Computed values

We ran r²SCAN on Cu3 Mn3 S8 in R-3m and found that its shear modulus is 34 GPa and its Young's modulus is 90 GPa.